Task: estimate the rev-vdW-DF2 result for MoF5 adsorbed on Mo(110) with an Si precoverage of 10.7 nm⁻² (cell cross-section 1.12 nm^2) (remark: a ligand has nearly left the adsorbed molecule).
Answer: shortest bond from adsorbate Mo to surface Si 2.49 Å, shortest bond from adsorbate F to surface Si 1.65 Å and longest Mo-F bond length within the adsorbate 2.55 Å

Q: What does r2SCAN+rVV10 give for initially bare rutile GeO2(110), after adsorbing 0.9 HBr per nm² (1.07 nm² cell) (remark: sensitive to the slab's thickness)?
A: The mean Bader charge (added Br bonded to 1 Ge) is -0.48 e and the mean Br-Ge bond length (added Br bonded to 1 Ge) is 2.401 Å.

Task: estimate the r2SCAN result for the (F_i + Ge_Ga) complex in hexagonal GaN (charge 0, Cs symmetry, local vibrational mode: the highest of 8 found about its light atoms, mostly of atoms other than the defect's F) (remark: further local modes may be missing).
Answer: share of the mode's kinetic energy (on an N 2.28 Å from the defect's F) 0.43, share of the mode's kinetic energy (on an N 2.30 Å from the defect's F) 0.26, share of the mode's kinetic energy (on an N 2.31 Å from the defect's F) 0.19 and share of the mode's kinetic energy (on the defect's F) 0.05

Task: estimate the r2SCAN result for an O atom (bonded to 2 Ga and 2 Zn; 3.09 Å from the defect) at interstitial H (charge +1; as a hydroxyl; nearest metals Ga at 2.4 Å, Zn at 2.5 Å, Ga at 2.5 Å, Ga at 2.6 Å and Zn at 3.3 Å) in amorphous Ga-Zn oxide (Ga:Zn = 2:1) (remark: not checked against measurements; a learned potential made the glass; without the cell's charged background, about 0.2 eV higher per unit of positive charge; with the core hole its sign may differ).
Answer: initial-state O 1s binding-energy shift (relative to its element's mean in the defect-free film) 0.46 eV and initial-state O 1s binding-energy shift (relative to the same atom without the defect) 0.13 eV

Q: What does HSE06 + transition-state theory with a kT/h prefactor give for an O vacancy near the interface of HfO2 on SiO2 on Si(110) (0.5 Å into the amorphous SiO2 from interface 1, the upper (110) face of Si against SiO2, total charge +1, reaction: among the atoms of Si-H-Si, a step that breaks Si-H and forms Si-Si and O-H) (remark: one path at one site in one model; a more direct path may be much lower; more than one step, with one saddle converged; not checked against measurements)?
A: The log10 of the zero-point-corrected forward rate per second (at 125 °C) is -5.5 and the log10 of the zero-point-corrected forward rate per second (at 400 °C) is 2.2.

Q: What does LAK with a full core hole on r2SCAN geometries give for an O atom (neighbours Ga at 1.90 Å (which has 4 O), Ga at 1.93 Å (4 O), Ga at 1.98 Å (5 O); 2.38 Å from the defect) at an O vacancy (charge 0; the missing O was bonded to 3 Ga; nearest metals Ga at 1.5 Å, Ga at 1.6 Å, Ga at 2.4 Å, In at 3.4 Å and Ga at 3.4 Å) in amorphous In-Ga oxide (In:Ga = 1:1) (remark: such values missed their lab check; a learned potential made the glass)?
A: The shift of the onset of the O K-edge absorption (relative to the same atom without the defect) is -0.33 eV and the shift of the centroid of the O K-edge absorption (relative to the same atom without the defect) is -0.23 eV.

Task: estimate the RPBE//r2SCAN+rVV10 result for the removal of one surface atom as SiF4(g) on rearranged form of α-cristobalite SiO2(101) with NH2, after adsorbing 3.7 HF per nm² (1.63 nm² cell) (remark: not checked against measurements; an upper bound; the surface is metastable, as it has a lower form).
Answer: removal energy (at the easiest site found, with any ligands taken from the surface) 8.82 eV

Task: estimate the PW6B95-D3(BJ)//ωB97X-D3(BJ) result for the formation of MoF4 and SiCl3F from MoF5 and SiCl3 via gas-phase abstraction (remark: the same calculation in ωB97M-V missed its lab check on transition metals' reaction enthalpies).
Answer: reaction enthalpy at 298 K -248.7 kJ/mol

Q: What does r2SCAN+rVV10 give for O-deficient, Ga-doped monoclinic ZrO2 (P21/c), 12.5% of cation sites holding Ga and 3.12% of O sites empty for charge neutrality (Zr28Ga4O62 SQS supercell, one configuration, matched to the polar phase's (001) plane at -2% biaxial strain, own lowest-energy orientation)?
A: The mean Bader charge of O is -1.33 e.

Task: estimate the LAK on r2SCAN geometries result for an O atom (neighbours Ga at 1.85 Å (which has 2 O), Ga at 1.90 Å (5 O), Ga at 1.95 Å (6 O); 2.85 Å from the defect) at an O vacancy holding one H (charge 0; as H on metal; the missing O was bonded to 3 Ga; nearest metals Ga at 1.9 Å, Ga at 2.2 Å, Ga at 2.3 Å, Ga at 3.0 Å and Ga at 3.5 Å) in amorphous Ga2O3 (remark: a learned potential made the glass; this form is never the stable one in HSE06).
Answer: net s spin on the atom (in its PAW sphere) 0.010 electrons and net p spin on the atom (in its PAW sphere) 0.075 electrons

Q: What does transition-state theory on HSE06-D3(BJ)//r2SCAN+rVV10 give for the etch step Br2(g) → Br (on 1 S) + Br (on 2 Zn) (Br2 breaking its Br-Br bond) on bare zinc-blende ZnS(110) (1.22 nm² cell) (remark: not checked against measurements; a lower path may exist)?
A: The log10 of the rate constant of crossing the barrier in s⁻¹ (from the adsorbed state, 25 °C) is 7.6, the log10 of the rate constant of crossing the barrier in s⁻¹ (from the adsorbed state, 250 °C) is 9.8 and the log10 of the rate constant of crossing the barrier in s⁻¹ (from the adsorbed state, 600 °C) is 11.0.

Task: estimate the HSE06-D3(BJ)//r2SCAN+rVV10 result for the etch step (*N)3Si(NH2) + HCl(g) → (*N)3SiCl + NH3(g) (HCl replacing NH2) on a-Si3N4 with 4.3 NH2/nm² and 4.3 NH/nm² (reacting Si initially has N nearest neighbors at 1.72, 1.75, 1.77 and 1.77 Å and loses its bond to the one at 1.72 Å, 1.16 nm² cell) (remark: r2SCAN+rVV10 missed its lab check on barriers; a higher saddle may lie on the way; its edge-sharing tetrahedra may be unusually reactive; one patch of a glass that a learned potential made; one site of one small amorphous model; the saddle covers only a later part of the step; the saddle covers only part of the step; the surface is metastable, as it has a lower form).
Answer: reverse barrier (from the adsorbed products) 1.54 eV

Q: What does PBEsol give for Ti_6 adsorbed on pristine rutile TiO2(110) (putative global minimum, unreacted with the surface) (remark: the same calculation in r2SCAN+rVV10 missed its lab check; a larger cell may hold a lower, longer shape; rests on an intact structure that is metastable against reacting with the surface; a cluster reacted with the surface in this method; depends on the slab's thickness; the flat form isn't level)?
A: The energy per atom relative to the bulk metal is 0.28 eV and the binding energy per atom against free atoms (positive if bound) is 5.54 eV.

Q: What does r2SCAN+rVV10 give for one Ne atom in a-TiSi2O6 (most stable site in a single supercell, center 3.02 Å from the nearest unperturbed host atom, shortest guest–host distance d(Ne–O) = 3.02 Å, static) (remark: a learned potential made the glass)?
A: The Bader charge of Ne is -0.02 e, the largest displacement of an atom of the glass is 0.02 Å and the strain energy of the glass is 0.00 eV.

Q: What does r2SCAN give for an O atom (bonded to 3 In; to 3 In and 1 Zn without the defect; 3.95 Å from the defect) at an O vacancy (charge +2; the missing O was bonded to 3 In; nearest metals In at 2.3 Å, In at 2.4 Å, In at 2.5 Å, Zn at 3.2 Å and In at 3.4 Å) in amorphous In-Ga-Zn oxide (In:Ga:Zn = 2:1:2) (remark: not checked against measurements; a learned potential made the glass; includes a lasting rearrangement of the glass; without the cell's charged background, about 0.2 eV higher per unit of positive charge; with the core hole its sign may differ)?
A: The initial-state O 1s binding-energy shift (relative to its element's mean in the defect-free film) is -0.19 eV and the initial-state O 1s binding-energy shift (relative to the same atom without the defect) is 0.07 eV.

Task: estimate the HSE06 on r2SCAN+rVV10 geometries result for monolayer SnSe2 on a polar monolayer of α-In2Se3-type Al2Se3 (1×1 on 1×1 cells, the polar layer strained to fit, as the polar layer's dipole switches from away from SnSe2 to toward it) (remark: not checked against measurements).
Answer: change in the valence band offset (SnSe2's edge minus the polar layer's) -1.869 eV, change in the conduction band offset (SnSe2's edge minus the polar layer's) -1.803 eV and change in the mean electrostatic potential at SnSe2's atoms relative to the polar layer's 1.851 V

Q: What does HSE06 on r2SCAN geometries give for a Zn atom (bonded to 4 O at 1.90 to 1.97 Å) in amorphous In-Zn oxide (In:Zn = 1:5) (defect-free, quenched sample 6) (remark: such values missed their lab check; a learned potential made the glass)?
A: The quadrupole coupling C_Q of ⁶⁷Zn is 21.3 MHz.

Task: estimate the DD-PBE0 on HSE06 geometries result for the (Zr_Hf + Zr_Hf) complex in polar orthorhombic HfO2 in Pca21, No. 29 (charge -1, spin 1/2, about C1 symmetry, nucleus: Hf with 7 O at 2.05 to 2.21 Å, 3.4 Å from the atom with the most spin) (remark: hardly checked against measurements for such a metal; the electron may be partly the host's own; the isotropic part lacks core polarization).
Answer: isotropic ¹⁷⁷Hf hyperfine coupling a -4.61 MHz and axial ¹⁷⁷Hf hyperfine coupling b (A∥ = a + 2b) 0.86 MHz

Q: What does HSE06 on r2SCAN geometries give for an O atom (neighbours Zn at 1.91 Å (which has 4 O), Zn at 1.96 Å (4 O), In at 2.07 Å (4 O); 4.51 Å from the defect) at an O vacancy holding one H (charge 0; as H on metal; the missing O was bonded to 2 In and 2 Zn; nearest metals In at 2.0 Å, Zn at 2.1 Å, Zn at 2.3 Å, In at 2.6 Å and Zn at 2.7 Å) in amorphous In-Zn oxide (In:Zn = 1:3) (remark: a learned potential made the glass; it may ionize in a larger cell; this form is never the stable one in HSE06)?
A: The net s spin on the atom (in its PAW sphere) is 0.007 electrons and the net p spin on the atom (in its PAW sphere) is 0.061 electrons.

Q: What does BEEF-vdW on rev-vdW-DF2 geometries give for an ordered monolayer of the carboxylic acid C13H10O2 (R-COOH → RCOO* + ½ H2, R = biphenyl-4-yl) on pristine Al(111) (grafting density 4.15 molecules/nm², 2 per simulation cell) (remark: not checked against measurements)?
A: The work function of the uncoated surface is 4.28 eV.

Task: estimate the RPBE//rev-vdW-DF2 result for Ru(C2H5)Cp(CO)2 adsorbed on Ru(10-15) precovered with 1.8 (Cp) per nm² (cell cross-section 1.69 nm^2) (remark: the same calculation in rev-vdW-DF2 missed its lab check on clean surfaces).
Answer: adsorption energy (negative if bound) -0.55 eV

Q: What does HSE06 on r2SCAN+rVV10 geometries give for Be+Ti co-substituted rocksalt AlN (cation-site fractions: 4.17% Be, 4.17% Ti) (fully relaxed, single Al44Be2Ti2N48 SQS) (remark: the same calculation in r2SCAN+rVV10 missed its lab check)?
A: The energy relative to the wurtzite phase is 279.7 meV per formula unit.

Task: estimate the DD-RSH-CAM result for Ag_Zr in m-ZrO2 (remark: less sure for a partly filled d or f shell).
Answer: transition level above valence band (+1/-1) 2.07 eV and transition level below conduction band (+1/-1) 4.25 eV

Task: estimate the r2SCAN on r2SCAN+rVV10 geometries result for the reaction Ge-Ge + HCl → Ge-Cl + H-Ge of one molecule with one Ge-Ge bond in a-GeSe (d(Ge–Ge) = 2.5 Å for a single typical bond, attacked Ge: 3 Se, 1 Ge, leaving Ge: 4 Ge at 82/107/112° to the bond) (remark: barely checked against measurements; a learned potential made the glass; other bonds change too; probably about 0.2 eV too low, to judge by coupled cluster on molecules).
Answer: transition-state energy (relative to the free gas and the empty glass) 1.92 eV and activation barrier (from the molecule's lowest state beside the bond) 1.10 eV